First-principles data

| compound | symmetry | system | method | remark | result | observed |
|---|---|---|---|---|---|---|
| In2Bi | P63/mmc | - | PBEsol | - | lattice constant a 5.403 Å; lattice constant c 6.606 Å; density 8.722 g/cm³; mean distance to the nearest neighbour 3.181 Å | a = 5.496, c = 6.579 Å (C7) |
| cubic perovskite NbO3Sr | - | - | PBE | without LO-TO splitting | highest zone-center phonon frequency 579 cm-1 | - |
| Ag2CuAl9 | P4/mmm | +1.6% biaxial strain in the (001) plane | r2SCAN | - | density of states within about 0.4 eV of the Fermi level 0.340 states/eV per atom; energy relative to the unstrained cell 4.373 meV/atom; mean in-plane stress, positive in tension 2.505 GPa | - |
| Cd4Mg2Se3Te3 | #156 | - | PBEsol | - | lattice constant a 4.418 Å; lattice constant c 21.61 Å; density 5.081 g/cm³; mean distance to the nearest neighbour 2.659 Å; shortest distance from Te to its first shell of neighbours 2.746 Å; longest distance from Te to its first shell of neighbours 2.808 Å | - |
| Co3Pd | #166 | biaxial ε∥ = -3%, (0001) plane | EAM (force field) | - | volume 11.8 Å³/atom | - |
| FeYAsS | P4/nmm | spins alternating (100) planes | WC | - | net magnetic moment 0.00 μB/atom | - |
| Al3GaN4 | #215 | - | PBEsol | - | static dielectric constant 8.9 | - |
| CdHg2S3 | #156 | - | PBE | doubtful: the k-mesh, or the interpolation on it, may be too coarse | longitudinal speed of sound in a polycrystal 3.370 km/s; transverse speed of sound in a polycrystal 1.553 km/s; elastic Debye temperature 174.2 K | - |
| PtTe | R-3m | +1% biaxial strain in the (0001) plane | PBE+D3(BJ) | - | density of states within about 0.2 eV of the Fermi level 0.491 states/eV per atom; mean Fermi velocity 7.973 10⁵ m/s; energy relative to the unstrained cell 2.064 meV/atom; mean in-plane stress, positive in tension 1.532 GPa | - |
| Sn3Ge3N8 | C2 | +1% uniaxial strain along [100], other dimensions held | r2SCAN | - | mean distance to the nearest neighbour 1.891 Å; shortest distance from Sn to its first shell of neighbours 2.019 Å; longest distance from Sn to its first shell of neighbours 2.074 Å | - |
| C2SiTi | #156 | - | PET-OMAD-S (machine-learned potential) | - | volume 11.6 Å³/atom | - |
| Pb5SSe2Te2 | #160 | biaxial ε∥ = +2.4%, (0001) plane | optB88-vdW | - | hole mass (harmonic mean over directions) 0.149 m_e; energy relative to the unstrained cell 7.396 meV/atom; mean in-plane stress, positive in tension 1.524 GPa | - |